{"formula": "reaction Al(CH3CH(CH2)CH3)3(g) + Co(acac)2(g) → CoAl(s) + 3 CH3C(CH2)CH3(g) + 2 CH3CCH(g) + 4 CO(g) + 9/2 H2(g)", "case": "acac: acetylacetonate", "xc": "r2SCAN+rVV10//rev-vdW-DF2", "remark": "this method missed its lab check, putting depositions too far uphill", "electronic energy of reaction [eV]": 11.79, "reaction Gibbs energy at 200 °C with all gaseous species at partial pressures of 1 bar [eV]": 2.08, "reaction Gibbs energy at 300 °C with all gaseous species at partial pressures of 1 bar [eV]": 0.38, "reaction Gibbs energy at 400 °C with all gaseous species at partial pressures of 1 bar [eV]": -1.33}